Simulation summary

compound & symmetry & system & lab value & method & remark & calculated band gap [eV] \\
\hline
trigonal NiSn2F6 & P-3, trigonal & antiferromagnetic order between adjacent (0001) planes & - & HSE06 hybrid DFT & - & 4.77 \\
Ba2LaTaO6 & R-3 & -0.75% uniaxial strain along [1-100] & - & BEEF-vdW & doubtful: the cells may differ in a second way, such as a distortion that only some of them made, so their differences needn't come from the stated change & 3.69 \\
orthorhombic SnAgCa4N2 & Amm2, orthorhombic & under uniaxial strain of +2.4% in the [001] direction & - & r2SCAN meta-GGA & - & 0.00 \\
monoclinic Ga2AlIn5PAs7 & Pm, monoclinic & biaxial ε∥ = -1.5%, (100) plane & - & B3PW91 & - & 1.08 \\
Ba2Pt3CuSn4 & P-4m2 & - & - & HISS+SOC & - & 0.00 \\
Au3Cu & Pm-3m & - & band gap 0 eV (ordered L1_2, metallic, no gap) & HSE06 hybrid DFT & - & 0.00 \\
tetragonal Ag4TeF2 & I4/mmm, tetragonal & - & - & revPBE0 & - & 3.28 \\
rhombohedral GaInTe3 & R3m, rhombohedral & - & - & rev-vdW-DF2 & - & 0.00 \\
orthorhombic Zr2Te & Cmcm, orthorhombic & biaxial ε∥ = +3%, (010) plane & - & HSEsol+SOC & - & 0.00 \\
monoclinic SnZrPb2O6 & Pm, monoclinic & (001)-plane biaxial strain: +1.5%, cell clamped out of plane & - & HSE06@PBE & - & 3.52 \\
monoclinic In4Y2O9 & Cm, monoclinic & biaxial ε∥ = +1%, (001) plane & - & HSE06 hybrid DFT & - & 2.93 \\
Zr2TiVS8 & P-3m1 & at 2 GPa & - & LDA (VWN)+U & - & 0.00 \\
rhombohedral WHgF6 & R-3m, rhombohedral & - & - & AM05 & - & 1.09 \\
orthorhombic NbY3O7 & Cmcm, orthorhombic & - & - & GW (G₀W₀@r2SCAN) & - & 4.67 \\
monoclinic In4MgLiSr6 & C2/m, monoclinic & under uniaxial strain of -1% in the [100] direction & - & HSE06 hybrid DFT & - & 0.00 \\
hexagonal Al3NiCoIrZr3 & P-6, hexagonal & biaxial ε∥ = +2.4%, (0001) plane & - & r2SCAN meta-GGA & - & 0.00 \\